Pb3SiGe4 (Amm2) was studied in N12, where its density of electronic states g(E) within roughly 0.2 eV on either side of the Fermi level equals 0.208 states/eV per atom.

NbWAlCu (Pmm2) was studied in DFT-LDA, where its density of electronic states g(E) within roughly 0.2 eV on either side of the Fermi level equals 0.705 states/eV per atom and its avg. Fermi velocity vF equals 3.011 10⁵ m/s.

Within TM, Ti2GeSi2 (Immm) is found to have a density of electronic states g(E) within roughly 0.2 eV on either side of the Fermi level of 0.315 states/eV per atom.

Pd3AgCu2 (P4/mmm) was studied in SG4, where its density of electronic states g(E) within roughly 0.2 eV on either side of the Fermi level equals 0.949 states/eV per atom.

Within r2SCAN meta-GGA, ZnLaSn (I4/mmm) (remark: doubtful: the average over energy may be far from the value at the Fermi level itself, and can even change the other way) is found to have a density of electronic states g(E) within roughly 0.2 eV on either side of the Fermi level of 0.419 states/eV per atom.

Ta2V (I4/mmm) (in the Ta2Nb lattice) was studied in DFT-LDA, where its density of electronic states g(E) within roughly 0.2 eV on either side of the Fermi level equals 1.635 states/eV per atom and its avg. Fermi velocity vF equals 3.791 10⁵ m/s.

TiRhCuGa (F-43m) (in the TiRhCuSn lattice) was studied in GGA-PBEsol, where its density of electronic states g(E) within roughly 0.2 eV on either side of the Fermi level equals 0.864 states/eV per atom, its avg. Fermi velocity vF equals 2.699 10⁵ m/s and its largest local magnetic moment (spin contribution) equals 0.000 μB.

Within DFT-LDA, MoNiRu (P-6m2) (on the lattice of MoNiCu) is found to have a density of electronic states g(E) within roughly 0.2 eV on either side of the Fermi level of 1.411 states/eV per atom, an avg. Fermi velocity vF of 3.073 10⁵ m/s and a largest local magnetic moment (spin contribution) of 0.000 μB.

Nb2AgC (P63/mmc) was studied in DFT-LDA, where its density of electronic states g(E) within roughly 0.2 eV on either side of the Fermi level equals 0.523 states/eV per atom.

InGa3P2Bi2 (Pm) was studied in vdW-DF3-opt2, where its density of electronic states g(E) within roughly 0.2 eV on either side of the Fermi level equals 0.137 states/eV per atom.

V3Cu (Cmmm) (on the lattice of V3Pd) was studied in GGA-PBEsol, where its density of electronic states g(E) within roughly 0.2 eV on either side of the Fermi level equals 1.113 states/eV per atom, its avg. Fermi velocity vF equals 2.634 10⁵ m/s, its Drude plasma energy ħω_p averaged over directions equals 4.867 eV and its orientation-averaged ρλ product equals 7.332 10⁻¹⁶ Ω m².

Within vdW-DF3-opt1, RuAgZn2 (P4/mmm) (on the lattice of RuCuZn2) is found to have a density of electronic states g(E) within roughly 0.2 eV on either side of the Fermi level of 0.354 states/eV per atom.